DFT results

La4FeGa3O12 (space group P-1) was studied in r²SCAN+U, where its average phonon frequency of the La atoms equals 130 1/cm, its average phonon frequency of the Fe atoms equals 264 1/cm, its average phonon frequency of the Ga atoms equals 239 1/cm and its average phonon frequency of the O atoms equals 394 1/cm.
Within HSE06, holes in Ba2SmSbO6 (space group Fm-3m) is found to have a maximum power factor divided by relaxation time at room temperature of 34 ×10¹⁰ W/(m K² s), a maximum power factor divided by relaxation time at 600 K of 60 ×10¹⁰ W/(m K² s) and a maximum power factor divided by relaxation time at 900 K of 74 ×10¹⁰ W/(m K² s).
TiGeO4 (space group Cmmm) (at 600 K) was studied in r2SCAN, where its median mean free path (MFP) of heat-conducting phonons equals 8.1 nm, its median speed of heat-carrying phonons equals 4.6 km/s and its median heat-carrier lifetime equals 1.6 ps.
Cu3TaTe3S (space group R3m) (at 600 K) was studied in r²SCAN+rVV10, where its frequency below which phonons contribute 50% of κ_L equals 34 1/cm and its frequency below which phonons contribute 90% of κ_L equals 56 1/cm.
Within r2SCAN, Yb2O2S (space group P-3m1) (at 600 K) is found to have a lattice thermal conductivity of 6.7 W/(m·K), an isotopically pure lattice thermal conductivity of 6.8 W/(m·K), a phonon thermal conductivity κ_ph in grains of size 100 nm of 4.7 W/(m·K), a thermal diffusivity due to phonons of 2.6 mm²/s, a volumetric heat capacity at constant volume of 2.55 MJ/(m³ K) and an anharmonic linewidth/frequency (heat-capacity-weighted, %) of 2.5.
PbBrCl (space group Pnma) was studied in r²SCAN+rVV10, where its u_rms(Cl) along a at 298 K equals 0.126 angstrom, its RMS atomic displacement (Cl, b axis, 298 K) equals 0.123 angstrom and its 298 K rms displacement ⟨u_c²⟩^(1/2) of chlorine atoms equals 0.125 angstrom.
Electrons in AgZnF3 (space group R-3c) was studied in r²SCAN with spin–orbit coupling, where its Seebeck coefficient (1e+18 cm⁻³ doping, 900 K) equals -528 μV K⁻¹, its Seebeck coefficient (1e+19 cm⁻³ doping, 900 K) equals -332 μV K⁻¹ and its Seebeck coefficient (1e+20 cm⁻³ doping, 900 K) equals -151 μV K⁻¹.
P-type carriers in BaCa2S3 (space group P-3m1) was studied in r²SCAN with spin–orbit coupling, where its Seebeck coefficient (1e+18 cm⁻³ doping, 600 K) equals 630 μV K⁻¹, its Seebeck coefficient (1e+19 cm⁻³ doping, 600 K) equals 433 μV K⁻¹, its Seebeck coefficient (1e+20 cm⁻³ doping, 600 K) equals 250 μV K⁻¹ and its Seebeck coefficient (1e+21 cm⁻³ doping, 600 K) equals 107 μV K⁻¹.